DFT results

| compound | space group | system | method | remark | lowest plasmon energy for the electric field along the most conductive direction or averaged over directions [eV] |
|---|---|---|---|---|---|
| monoclinic NbRuSr₂O₆ | P2₁/c | wavelength: 633, thickness: 10 | r2SCAN, for the best-conducting or the mean polarisation | - | 0.88 |
| ZrMn6Sn6 | P6/mmm | - | r2SCAN, for the best-conducting or the mean polarisation | above a zero of ε1 at 0.51 eV that is too damped to count | 15.32 |
| tetragonal Hg₄Na₆Cs | P4/mmm | - | r2SCAN, for the best-conducting or the mean polarisation | - | 3.21 |
| orthorhombic ZnNd₃O | Cmcm | - | r2SCAN, for the best-conducting or the mean polarisation | above a zero of ε1 at 0.66 eV that is too damped to count | 12.34 |
| La2MoN3 | Immm | - | r2SCAN, for the best-conducting or the mean polarisation | - | 1.11 |
| HfZrN | P3m1 | - | r2SCAN, for the best-conducting or the mean polarisation | above a zero of ε1 at 0.71 eV that is too damped to count | 16.36 |
| cubic Zn₁₆Cu₇Zr₆ | Fm3̄m | - | r2SCAN, for the best-conducting or the mean polarisation | above a zero of ε1 at 0.77 eV that is too damped to count | 14.76 |
| hexagonal Ca₅Si₇ | P6̄2m | - | r2SCAN, for the best-conducting or the mean polarisation | above a zero of ε1 at 0.94 eV that is too damped to count | 13.90 |
| cubic Zn₂PtTi | Fm3̄m | - | r2SCAN, for the best-conducting or the mean polarisation | above a zero of ε1 at 0.71 eV that is too damped to count | 12.71 |
| β-tantalum heminitride | - | - | r2SCAN, for the best-conducting or the mean polarisation | above a zero of ε1 at 1.11 eV that is too damped to count | 21.26 |
| cubic In₂CuSe₄ | Fd3̄m | - | r2SCAN+rVV10, for the best-conducting or the mean polarisation | - | 1.41 |
| tetragonal NiZr₂ | I4/mmm | - | r2SCAN, for the best-conducting or the mean polarisation | above a zero of ε1 at 1.24 eV that is too damped to count | 16.89 |
| cubic La₃GeN | Pm3̄m | - | r2SCAN, for the best-conducting or the mean polarisation | above a zero of ε1 at 1.48 eV that is too damped to count | 7.42 |
| monoclinic Sn₂Cu₅Te₇ | C2 | - | r2SCAN, for the best-conducting or the mean polarisation | above a zero of ε1 at 0.74 eV that is too damped to count | 15.51 |
| Ni3InSnSe2 | R-3m | wavelength: 633, thickness: 10 | PBEsol, for the best-conducting or the mean polarisation | above a zero of ε1 at 2.13 eV that is too damped to count | 16.58 |
| Ti4CN | Imma | - | r2SCAN+rVV10, for the best-conducting or the mean polarisation | above a zero of ε1 at 0.36 eV that is too damped to count | 17.15 |
| Ca5Au4 | P21/c | - | r2SCAN+rVV10, for the best-conducting or the mean polarisation | above a zero of ε1 at 3.24 eV that is too damped to count | 9.03 |
| tetragonal Ga₂Cu₂Ca | I4/mmm | - | r2SCAN, for the best-conducting or the mean polarisation | above a zero of ε1 at 3.70 eV that is too damped to count | 13.52 |
| rhombohedral In₃Te₂Se₂ | R3̄m | - | r2SCAN+rVV10, for the best-conducting or the mean polarisation | above a zero of ε1 at 1.04 eV that is too damped to count | 14.83 |
| cubic Th₃Y | Pm3̄m | - | r2SCAN+rVV10, for the best-conducting or the mean polarisation | - | 8.96 |
| cubic In₄SbTe₃ | Pm3̄m | - | r2SCAN+rVV10, for the best-conducting or the mean polarisation | above a zero of ε1 at 1.38 eV that is too damped to count | 14.08 |
| monoclinic Sc₃AsTe | P2₁/m | - | r2SCAN+rVV10, for the best-conducting or the mean polarisation | above a zero of ε1 at 1.45 eV that is too damped to count | 16.54 |
| AuGeTe | Pmn21 | wavelength: 633, thickness: 10 | r2SCAN, for the best-conducting or the mean polarisation | - | 1.10 |
| tetragonal HfSiS | P4/nmm | - | r2SCAN, for the best-conducting or the mean polarisation | above a zero of ε1 at 1.19 eV that is too damped to count | 20.39 |